First-principles data

Formula	Space group	Method	Remark	E_f [eV atom⁻¹]	experiment
Cd3S2Se	Cm	DFT-r2SCAN	-	-0.80	-
hexagonal gallium phosphide	-	MS2	doubtful: it includes the strain energy of another functional's geometry	-0.40	GaP (cubic, F-43m): formation enthalpy -102 kJ/mol